Calculated properties

CNTa2 in P-6m2, C-site P, 1 of 8 replaced by r²SCAN -> substitutional energy 0.5 eV
N3Sr2Ta in C2/c, N-site As (site 1 of 4), 1 of 12 replaced by GGA-PBEsol -> substitutional energy 1.8 eV
gamma-germanium nitride, Ge-site Na (6-fold site), 1 of 12 replaced by GGA-PBEsol (remark: doubtful) -> substitutional energy 5.5 eV
GeSi7 in R3m, Si-site Sb (site 12 of 14), 1 of 42 replaced by MACE-MPA-0 (machine-learned potential) -> substitutional energy 0.6 eV
titanium trisulfide in P2_1/m, Ti-site Co, 1 of 8 replaced by r²SCAN (remark: doubtful: it includes the strain energy of another functional's geometry) -> substitutional energy 4.8 eV
Hf2S3Se5Sn2 in P3m1, Se-site Bi (site 3 of 5), 1 of 15 replaced by r²SCAN (remark: doubtful: it includes the strain energy of another functional's geometry) -> substitutional energy 3.2 eV
AlCuPt in P-3m1, Pt-site Pd, 1 of 12 replaced by MACE-MPA-0 (machine-learned potential) -> substitutional energy 0.2 eV
discandium carbide in P-3m1, Sc-site Nb, 1 of 18 replaced by r²SCAN+SOC (remark: doubtful: it includes the strain energy of another functional's geometry) -> substitutional energy 0.4 eV
BaMg2S3 in Immm, S-site Te (6-fold site), 1 of 27 replaced by BEEF-vdW (remark: doubtful: it includes the strain energy of another functional's geometry) -> substitutional energy 1.5 eV
BiPd6Zn in P4/mmm, Bi-site Pb, 1 of 4 replaced by MACE-MPA-0 (machine-learned potential) -> substitutional energy 0.1 eV
CuWO3F2 in P21/m, Ni substituting for Cu, 1 in 4 by r²SCAN+rVV10 -> substitutional energy -0.8 eV
AgScZn2 in Fm-3m, Sc-site Hf, 1 of 8 replaced by HSE (remark: doubtful: it includes the strain energy of another functional's geometry) -> substitutional energy 0.8 eV
Cr2N2TiW in P4mm, N-site O (next to 1 Cr, 1 Ti and 4 W), 1 of 8 replaced by GGA-PBEsol -> substitutional energy -0.5 eV
Ge6SSe3Te2 in P1, Bi substituting for Te (site 2 of 2), 1 in 8 by PET-MAD-S 1.6 (machine-learned potential) (remark: doubtful: it relaxed to a cell whose proportions differ from the given one's by over 8%) -> substitutional energy 1.0 eV
Ge11Sn in P-4m2, Ge-site P (site 1 of 6), 1 of 44 replaced by HSE (remark: doubtful) -> substitutional energy 0.7 eV
La3O12SrTi4 in Pmm2, O-site F (site 2 of 6), 1 of 24 replaced by SevenNet-l3i5 (machine-learned potential) -> substitutional energy 0.6 eV
AsSbSnSr2 in P-1, As-site Ge, 1 of 6 replaced by r²SCAN -> substitutional energy 2.1 eV
BaNb4O6 in Cmmm, O-site P (4-fold site), 1 of 18 replaced by GGA-PBEsol -> substitutional energy 6.3 eV
open-framework silicon (Si24), substitutional F (site 2 of 3), 1 of 36 replaced by BEEF-vdW (remark: doubtful: it includes the strain energy of another functional's geometry) -> substitutional energy -1.0 eV
SrCeI4 in C2/c, Lu substituting for Sr, 1 in 4 by MACE-MPA-0 (machine-learned potential) -> substitutional energy 2.4 eV
Pd2B in Pnnm, W substituting for Pd, 1 in 16 by r²SCAN+SOC (remark: doubtful: it includes the strain energy of another functional's geometry) -> substitutional energy 2.3 eV
Al3CoRu2 in P-3m1, Ru-site Ag, 1 of 12 replaced by vdW-DF2 (remark: doubtful: it includes the strain energy of another functional's geometry) -> substitutional energy 1.1 eV
thortveitite-type indium disilicate, In-site Pd, 1 of 6 replaced by r²SCAN+rVV10 (remark: doubtful: it includes the strain energy of another functional's geometry) -> substitutional energy 4.9 eV
AlSBr in C2/m, Mg substituting for Al, 1 in 12 by SCAN+rVV10 (remark: doubtful: it includes the strain energy of another functional's geometry) -> substitutional energy 1.0 eV
Cu2S2SiTe2Zn in Fmm2, Te-site Bi, 1 of 8 replaced by GGA-PBEsol -> substitutional energy 1.2 eV
CrMo3 in P4/mmm, Mo-site Nb (14-fold site), 1 of 24 replaced by r²SCAN+SOC -> substitutional energy -0.3 eV
Al8BaCa3 in Cm, Al-site Zn (site 2 of 4), 1 of 24 replaced by GGA-PBEsol -> substitutional energy 0.2 eV
tantalum disilicide in P3_112, Ta-site Ca, 1 of 9 replaced by r²SCAN -> substitutional energy 2.9 eV
Mg2YPt9 in P4/mmm, In substituting for Mg, 1 in 4 by HSE -> substitutional energy 0.6 eV
As2Ga4NP in Pmm2, P-site Sb, 1 of 4 replaced by HSE -> substitutional energy 0.8 eV
Ga2MgN4Si in I-42m, Ga-site In, 1 of 10 replaced by SCAN (remark: doubtful: it includes the strain energy of another functional's geometry) -> substitutional energy 1.4 eV
B6V5 in Cmmm, vanadium-site Fe (site 2 of 3), 1 of 20 replaced by r²SCAN+rVV10 (remark: doubtful: it includes the strain energy of another functional's geometry) -> substitutional energy 1.8 eV